Computed values

Compound; Symmetry; Case; Theory; Result
orthorhombic AuB (gold boride); Fmmm; -; r2SCAN meta-GGA; "lattice parameter a 5.941 Å; lattice constant b 5.905 Å; cell length c 6.570 Å; density 11.98 g/cm³; average nearest-neighbor distance 1.958 Å; average distance d_avg from Au to the 4 nearest atoms 2.244 Å"
tetragonal Sr2Pt4NiGa3 intermetallic; P-4m2; neutral Ga vacancy defect (Vac_Ga) (5-fold site), relative to the pure elements, supercell of 30 atoms; PET-OMat-S (machine-learned potential); ΔEf 1.60 eV
hexagonal Ti5Co intermetallic; P6_3/mmc; neutral Co vacancy defect (Vac_Co), Ti-rich case, periodic cell with 36 atoms; r2SCAN meta-GGA; ΔEf 1.19 eV
trigonal AgAl intermetallic; P3m1; Au-for-Ag substitution (Au_Ag) (site 3 of 3), doped with 16.7% gold; HSE06 hybrid DFT; density of electronic states g(E) within roughly 0.4 eV on either side of the Fermi level 0.246 states/eV per atom
rhombohedral Li2CaAg2P2 (lithium calcium silver phosphide); R-3m; (10-11) facet, slab thickness = 7.3 Å; r²SCAN+D4+SOC; ionization potential 3.42 eV
tetragonal VO (vanadium oxide); P4/nmm; (0 0 1) facet, slab thickness = 13.4 Å; HSE06 hybrid DFT; computed bandgap 0.00 eV
tetragonal SrPdAl3 intermetallic; I4mm; (1 0 0) facet, slab thickness = 8.7 Å; HSE06 hybrid DFT; work function Φ 3.75 eV
monoclinic PdZrMoSe6 (palladium zirconium molybdenum selenide); Cm; neutral B interstitial (B_i), supercell of 27 atoms; DFT-LDA; density of electronic states g(E) within roughly 0.4 eV on either side of the Fermi level 0.324 states/eV per atom